First-principles data

cubic NbIrCo<sub>4</sub> in F-43m | PET-OMat-S (machine-learned potential) | formation energy: -0.2 eV per atom
tetragonal Hg<sub>6</sub>S<sub>3</sub>Se<sub>2</sub>Te in P-4m2 | GGA-PBEsol | formation energy: -0.2 eV per atom
cubic ScZrMn<sub>4</sub> in F-43m | r²SCAN (remark: doubtful) | formation energy: -0.1 eV per atom
rhombohedral CsAcSeTe in R3m | optB88-vdW | formation energy: -1.7 eV per atom
hexagonal Nb<sub>3</sub>C<sub>2</sub>As in P6<sub>3</sub>/mmc | HSE | formation energy: -0.7 eV per atom
monoclinic LuVO<sub>4</sub> in P2/c | AM05 (remark: doubtful: it includes the strain energy of another functional's geometry) | formation energy: -3.1 eV per atom
NaAgF2 in P63/mmc | GGA-PBEsol | formation energy: -1.8 eV per atom
monoclinic TiNb<sub>3</sub>Al<sub>4</sub> in Pm | HSE | formation energy: -0.4 eV per atom
cubic ZrNbAl<sub>4</sub> in F-43m | PET-MAD-S 1.6 (machine-learned potential) | formation energy: -0.5 eV per atom
tetragonal AuCuIn<sub>2</sub>Te<sub>4</sub> in I-4 | r²SCAN | formation energy: -0.3 eV per atom
trigonal HfTaN in P3m1 | r²SCAN | formation energy: -1.2 eV per atom
HfZrCO in R3m | SevenNet-0 (machine-learned potential) | formation energy: -1.7 eV per atom
BiGaO3 in R3c | HSE (remark: doubtful: it includes the strain energy of another functional's geometry) | formation energy: -1.5 eV per atom
cubic Mn<sub>2</sub>FeSi in F-43m | r²SCAN (remark: not the ground state; doubtful: the run may have ended in a false, metastable or unconverged electronic or spin state) | formation energy: -0.1 eV per atom
tetragonal Cs<sub>2</sub>SnCl<sub>3</sub>I in I4mm | r²SCAN+D3(BJ) (remark: doubtful: it includes the strain energy of another functional's geometry) | formation energy: -1.8 eV per atom
tetragonal YGa<sub>2</sub>AlN<sub>4</sub> in I-4 | LDA (remark: doubtful: it includes the strain energy of another functional's geometry) | formation energy: -1.1 eV per atom